[DFT (PBEsol)] rock salt tin monophosphide (Fm-3m, cubic) (remark: doubtful: it includes the strain energy of another functional's geometry): energy difference ΔE with respect to the I4mm phase = -13.87 meV per atom